Simulation summary

CH2 on Si(100)-(2×1) where every dimer carries one OH on one atom and one H on the other, the OH always on the same side of the row, coverage 0.85 per nm², reacted: its C on 2 Si, inserted into a surface bond, and in the surface 1 Si-Si bond opened by RPBE-D3//r2SCAN+rVV10 (remark: not checked against measurements; other products may be lower) → reactive adsorption energy relative to the gas-phase molecule (negative = exothermic) -4.75 eV
O2/α-cristobalite SiO2(101), surface groups: 2.4 OSiMe3 nm⁻² + 2.4 OH nm⁻², coverage 0.61 per nm², reacted: CH3O2 (with CH3 from the surface, on Si) by r2SCAN+rVV10 (remark: not checked against measurements; one of several forms of this termination; other products may be lower) → reactive adsorption energy relative to the gas-phase molecule (negative = exothermic) -1.96 eV